DFT results

| formula | space group | system | method | result | experiment |
|---|---|---|---|---|---|
| BSeCl | Amm2, No. 38 | uniaxial [010] strain of +2% | LDA | average volume per atom 22.9 A^3/atom | - |
| B2 NiMn | Pm-3m | - | r²SCAN | cell length a 2.922 angstrom; mass per unit volume 7.559 g/cm^3; mean nearest-neighbour distance 2.531 angstrom; shortest Ni nearest-neighbour distance 2.531 angstrom; maximum distance from Ni to its first-shell neighbors 2.531 angstrom | a = 2.97 Å (β, cubic, powder, precipitate isolated from aged Fe-Ni-Mn martensite, X-ray diffraction) |
| Lu2C3N6 | R-3c | - | PBEsol | wavenumber of the lowest-lying optical phonon at the Brillouin zone centre (negative if imaginary) 53.10 cm-1 | - |
| NiSi | P4/nmm, No. 129 | - | LDA | wavenumber of the lowest-lying optical phonon at the Brillouin zone centre (negative if imaginary) 189.9 cm-1 | - |
| BaAu | R-3m, No. 166 | with the lattice vectors of BaIr | r²SCAN | mean nearest-neighbour distance 2.955 angstrom; Au-site bond length averaged over the 3 nearest neighbours 2.722 angstrom | - |
| Na₂MnSnS₄ | I-4, No. 82 | (001)-plane biaxial strain: +2% | PET-OMat-S (machine-learned potential) | average volume per atom 26.0 A^3/atom | - |
| ZrRuNiMg | F-43m | - | HSE06 | bulk modulus B_0 150 GPa | - |
| TaMoSi₂As₂ | P4mm, No. 99 | - | PET-OMAD-S (machine-learned potential) | enthalpy of formation -0.48 eV atom⁻¹ | - |